First-principles data

Formula & Symmetry & Functional & Result \\
\hline
monoclinic Zn$_2$TeO$_5$ & C2/c & r2SCAN & field gradient Vzz (Zn) -2.97 ×10²¹ V/m²; field gradient's asymmetry (Zn) 0.45; quadrupole coupling size (Zn) 8.76 MHz; highest NQR line (Zn) 2.53 MHz; field gradient Vzz (Te) 19.5 ×10²¹ V/m²; field gradient's asymmetry (Te) 0.15 \\
triclinic Ba$_4$(HF$_2$)(PF$_6$)$_3$F$_4$ & P$\bar{1}$ & r2SCAN & field gradient Vzz (H) 0.81 ×10²¹ V/m²; field gradient's asymmetry (H) 0.15; quadrupole coupling size (H) 0.056 MHz; highest NQR line (H) 0.044 MHz \\
triclinic C$_{10}$H$_{11}$BrN$_3$O$_3$Re & P$\bar{1}$ & r2SCAN+rVV10 & field gradient Vzz (Re) 12.2 ×10²¹ V/m²; field gradient's asymmetry (Re) 0.14; quadrupole coupling size (Re) 573 MHz; highest NQR line (Re) 171 MHz; field gradient Vzz (Br) 26.8 ×10²¹ V/m²; field gradient's asymmetry (Br) 0.23 \\
Ba2CrThTe7 & Pnma & r2SCAN+rVV10 & field gradient Vzz (Cr) 1.47 ×10²¹ V/m²; field gradient's asymmetry (Cr) 0.67; quadrupole coupling size (Cr) 5.32 MHz; highest NQR line (Cr) 2.85 MHz; field gradient Vzz (Th) -13.0 ×10²¹ V/m²; field gradient's asymmetry (Th) 0.97 \\